Calculated properties

crystal & case & method & result \\
\hline
intermediate complex in the ligand exchange Co(CH2CHCH2)(CO)3 + TiCl4 → CoCl(CO)3 + Ti(CH2CHCH2)Cl3 in the gas phase & singlet state, after bond formation but before bond cleavage & ωB97X-D3(BJ) (ωB97X-V for some structures) & S − ΣS(free reactants) at 298 K, 1 bar -175.8 J/(mol K) \\
intermediate complex in the ligand exchange RhF6 + SiCl4 → RhClF5 + SiCl3F in the gas phase & quartet, reactive bonds: old Rh-F and new Si-F only & ωB97X-D3(BJ) & S − ΣS(free reactants) at 298 K, 1 bar -102.6 J/(mol K); net charge of the first reactant fragment from Hirshfeld population analysis -0.28 e; summed atomic spin populations Σρ_spin of the reactant 1 fragment 2.03 \\
reactant adduct in the vapor-phase protolysis step Ta(CH3O)(CH3)3Cl + CH3OH → Ta(CH3O)2(CH3)3 + HCl & singlet state & ωB97X-D3(BJ) & S − ΣS(free reactants) at 298 K, 1 bar -161.8 J/(mol K); net charge of the first reactant fragment from Hirshfeld population analysis -0.16 e \\
the product complex of the gas-phase reaction Hf(CH3)2Cp2 + Si(NH2)4 → Hf(CH3)2(NH2)Cp + Si(NH2)3(cyclo[CHCHCHCHCH]) & singlet; second reactant: a molecular model of an amino group; surface modeled: silicon nitride & ωB97X-D3(BJ) & S − ΣS(free reactants) at 298 K, 1 bar -154.4 J/(mol K); length of the additional Hf-N bond between the two reactants 2.47 angstrom; Hf-N MBO (additional reactant–reactant bond) 0.35; net charge of the first reactant fragment from Hirshfeld population analysis -0.08 e \\